Simulation summary

harmonic transition-state theory on rev-vdW-DF2 run on SiCl3CH3* → SiCl2CH3* + Cl* on Ru(0001) (remark: this method missed its lab check on barriers) finished: log10 of the forward rate constant in s⁻¹ (200 °C) = 8.1, log10 of the forward rate constant in s⁻¹ (300 °C) = 8.9, log10 of the forward rate constant in s⁻¹ (400 °C) = 9.4, log10 of the backward rate constant in s⁻¹ (300 °C, per site at unit coverages) = -10.1, log10 of the reaction probability per collision from the gas (300 °C) = -2.0
harmonic transition-state theory on RPBE//rev-vdW-DF2 run on dissociation step *HCOOH → *HCO + *OH on F/Mo(110) with 10.7 F atoms per nm² already on the surface, 1.12 nm² of surface per periodic cell (remark: the layer rearranges into a higher form than its reference, and a lower one may exist; the layer has a lower arrangement that the search missed; the barrier may be too high, as the path starts above the reactants' lowest state) finished: log10 of the forward rate constant in s⁻¹ (200 °C) = 6.4, log10 of the forward rate constant in s⁻¹ (300 °C) = 7.6, log10 of the forward rate constant in s⁻¹ (400 °C) = 8.4, log10 of the backward rate constant in s⁻¹ (300 °C, per site at unit coverages) = -5.2